First-principles data

Compound & System & Method & Remark & Result \\
\hline
YF3(010) & ligand transfer F* + Hhfac → hfac* + HF, which hands hfac to a top Y atom (originally bonded to 8 F), 1.66 nm² cell & r2SCAN+rVV10 & the product has a lower form & zero-point correction to the reaction energy (from the separated reactants to the separated products) -0.09 eV \\
indium(III) phosphide & C$_{P}$ defect, charge state -1, free-carrier scattering neglected, defect concentration 1 × 10²⁰ cm⁻³ & HSE06 (partly with r2SCAN force constants) + T-matrix and Boltzmann transport & the same calculation in r2SCAN missed its lab check on dopants that give free carriers; the defect's scattering is probably a little low & reduction of the lattice thermal conductivity at 300 K 36 %; added thermal resistivity at 300 K 7.8 m K/kW \\